DFT results

Calculations on the (010) surface plane of monoclinic intermetallic Ta2Co3Cu3 (Cm) (film 3.6 angstroms in thickness) with HSE06 (remark: doubtful) yield a work function of 4.01 eV. With PBEsol, we obtain for Y(i)^0 in tetragonal intermetallic YRuIn5 (P4/mmm) (28-atom cell, chemical potentials of the pure elements) a formation energy of -0.33 eV. Calculations on tetragonal titanium vanadium oxide (Ti2VO6) (P42/mnm) with HSE03 yield a calculated gap between filled and empty levels of 1.943 eV and a largest spin moment on one atom of 0.843 μB. Calculations on Co2TiSnO6 (R3) with r²SCAN yield a magnetic moment of 0.60 μB per atom. Calculations on a two-dimensional structure of orthorhombic TaMoS2Se2 (Pmc21) (thickness of 2 layers) with optB88-vdW yield a density of states within about 0.2 eV of the Fermi level of 0.522 states/eV per atom. With PBEsol, we obtain for the (10-10) surface plane of hexagonal rubidium molybdenum selenide (RbMo3Se3) (P63/m) (film 8.0 angstroms in thickness) a work function of 2.81 eV. With r2SCAN+rVV10+SOC, we obtain for the (001) surface plane of orthorhombic yttrium tungsten nitride (YWN3) (Cmcm) (film 12.0 angstroms in thickness) a calculated smallest direct gap of 2.140 eV. Calculations on orthorhombic intermetallic VW2Fe4Ga (Pmmm) with r²SCAN (remark: doubtful) yield a formation energy of 0.15 eV per atom. With r2SCAN+D3(BJ), we obtain for V(Zr)^0 (next to 1 C and 5 N) in tetragonal Zr5NbCN5 (P4/mmm) (48-atom cell, chemical potentials of the pure elements) a formation energy of 4.32 eV. Calculations on vanadium on the Mo site in hexagonal intermetallic TiWMo2Co12 (P-6m2) (site fraction 1/6) with optB88-vdW yield a density of states within about 0.4 eV of the Fermi level of 0.929 states/eV per atom. Calculations on Rh8AlGa7 (R3) with r²SCAN yield a formation energy of -0.70 eV per atom. Calculations on H(i)^0 in monoclinic intermetallic AgCu4Zn8 (C2/m) (simulation box of 26 atoms) with PBEsol yield a density of states within about 0.4 eV of the Fermi level of 0.177 states/eV per atom.